| Crystal | Symmetry | Case | Method | Remark | Volume [Å^3/atom] |
|---|---|---|---|---|---|
| RbYbSe2 (rubidium ytterbium selenide) | R-3m, rhombohedral | (0001) biaxial strain, ε = +1% | PBEsol | doubtful: two programs disagree under PBEsol | 30 |